Zn<sub>3</sub>S<sub>2</sub>Se (space group I-4m2) (biaxially strained by -1.5% in the (100) plane) was studied in r2SCAN meta-GGA, where its average volume per atom equals 20.2 Å³/atom.
Within MACE-MPA-0 (machine-learned potential), Pd<sub>4</sub>Ti (space group I4/m) (remark: without LO-TO splitting) is found to have a maximum zone-center phonon frequency (no LO-TO splitting) of 191 cm-1.
Within DFT (PBEsol), PdBa<sub>2</sub>Se (space group R-3m) is found to have an elastic constant C<sub>13</sub> of 27.62 GPa, an elastic constant C<sub>33</sub> of 55.25 GPa, an elastic constant C<sub>44</sub> of 24.44 GPa, a polycrystalline Poisson's ratio ν (Hill average) of 0.286, a polycrystalline P-wave velocity of 3.260 km s⁻¹ and a polycrystalline transverse sound velocity of 1.783 km s⁻¹.
cubic ZnRbF<sub>3</sub> was studied in DFT-LDA, where its formation energy per atom equals -2.92 eV atom⁻¹.
Within DFT (PBEsol), Sr2PtO4 (space group Imma) (remark: doubtful) is found to have a static dielectric constant κ of 10.6.
Within r2SCAN meta-GGA, AgW (space group P4/nmm) is found to have an electronic density of states near the Fermi level (within about 0.2 eV) of 0.363 states/eV per atom.
PbCsSe<sub>3</sub> (space group P-1) was studied in rev-vdW-DF2 (remark: doubtful: it includes the strain energy of another functional's geometry), where its formation energy per atom equals -0.54 eV atom⁻¹.
Cs2AlF5 (space group P4/mmm) was studied in r2SCAN meta-GGA, where its CBM effective mass equals 0.66 m0.
Al2SSe2 (space group Cc) (+2% biaxial strain in the (010) plane) was studied in r2SCAN meta-GGA (remark: without LO-TO splitting), where its maximum zone-center phonon frequency (no LO-TO splitting) equals 488 cm-1.
Within PET-OMAD-S (machine-learned potential), GaV<sub>3</sub>C<sub>2</sub> (space group P6<sub>3</sub>/mmc) is found to have a softest optical mode frequency at q = 0 (negative if unstable) of 80.59 cm-1.
Within r2SCAN+SOC, Ta2Se3 (space group P21/m) (-1% biaxial strain in the (010) plane) is found to have a calculated band gap E<sub>g</sub> of 0.00 eV.
Within DFT (PBEsol), Zn<sub>2</sub>Cd<sub>2</sub>Mg<sub>2</sub>Se<sub>5</sub>S (space group C2) is found to have a reciprocal of the direction-averaged inverse hole effective mass of 0.323 m0, a VRH shear modulus G of 18.63 GPa, a VRH Young's modulus of 50.28 GPa, a frequency of the highest optical mode at Γ in the computed cell of 327.9 cm-1, an enthalpy of mixing ΔH<sub>mix</sub> from the Imm2 end members MgCdZnS<sub>3</sub> and MgCdZnSe<sub>3</sub> of -0.305 meV/atom and a polycrystalline Poisson's ratio ν (Hill average) of 0.350.